Simulation summary

| compound | symmetry | system | theory | remark | result |
|---|---|---|---|---|---|
| α-Al2O3 | R-3c | vacancy of Al, charge +2, spin 3/2, about C1 symmetry, nucleus: O with 4 Al at 1.88 to 2.04 Å, 5.12 Å from the atom with the most spin | HSE06 | a lower, rearranged state exists; the state is in doubt; the sign means little, as η is near 1 | quadrupolar coupling constant χ of oxygen-17 -1.24 MHz; electric field gradient asymmetry parameter 0.90 |
| quartz (silicon dioxide) | P3221 | fluorine–carbon defect pair (F_i–C_O), charge 0, spin 1/2, about C1 symmetry, nucleus: O with 2 Si at 1.61 to 1.62 Å, 3.47 Å from the atom with the most spin | r2SCAN on HSE06 geometries | - | quadrupolar coupling constant χ of oxygen-17 -5.20 MHz; net unpaired spin inside the atomic Voronoi polyhedron 0.006 electrons |
| indium gallium zinc oxide | P2/m | phosphorus-for-oxygen substitution (P_O), Ga and Zn ordered in rows, charge +2, spin 1/2, on the O site with 2 Ga and 2 Zn at a mean 2.03 Å, about C1 symmetry, nucleus: O with 1 P at 1.61 Å and 1 In at 2.20 Å, 1.61 Å from the atom with the most spin | HSE06 | this charge is never the stable one; the sign means little, as η is near 1 | quadrupolar coupling constant χ of oxygen-17 -6.29 MHz; electric field gradient asymmetry parameter 0.94 |
| polar orthorhombic hafnium dioxide | Pca21 | vacancy–nitrogen defect pair (V_O–N_O), charge 0, spin 1/2, on the O site with 3 Hf at a mean 2.10 Å and the O site with 4 Hf at a mean 2.18 Å, about C1 symmetry, nucleus: O with 3 Hf at 2.06 to 2.15 Å, 2.1 Å from the atom with the most spin | r2SCAN on HSE06 geometries | the electron may be partly the host's own | quadrupolar coupling constant χ of oxygen-17 1.07 MHz; net unpaired spin inside the atomic Voronoi polyhedron 0.046 electrons |
| monoclinic zirconium oxide | P21/c | copper-for-zirconium substitution (Cu_Zr), charge +2, spin 3/2, about C1 symmetry, nucleus: O with 1 Cu at 1.84 Å and 2 Zr at 2.36 to 2.42 Å, with the most spin | r2SCAN on HSE06 geometries | a lower, rearranged state exists; the ground state is unsure | quadrupolar coupling constant χ of oxygen-17 -10.1 MHz; net unpaired spin inside the atomic Voronoi polyhedron 0.797 electrons |
| ordered Hf0.5Zr0.5O2 | Pc | carbon-for-oxygen substitution (C_O), polar orthorhombic phase, Hf and Zr in alternate (001) planes, charge +3, spin 1/2, on the O site with 2 Hf and 2 Zr at a mean 2.19 Å, about C1 symmetry, nucleus: O with 1 C at 1.39 Å, 2 Zr at 2.19 to 2.34 Å and 1 Hf at 2.25 Å, 1.39 Å from the atom with the most spin | r2SCAN on HSE06 geometries | - | quadrupolar coupling constant χ of oxygen-17 -6.63 MHz; net unpaired spin inside the atomic Voronoi polyhedron 0.081 electrons |